Computed values

crystal & method & energy difference for the hop (final minus initial) [eV] & E$_{m}$ [eV] \\
\hline
Ge hopping along Si¹⁺-C(for Si¹⁺)-NH(for O) at a Si(110)/SiO2 interface, model A (entry 47: Si-Si 2.30 Å, Si-O-Si 146°) at +1.4% strain & PET-MAD (a learned potential) & -2.28 & 0 \\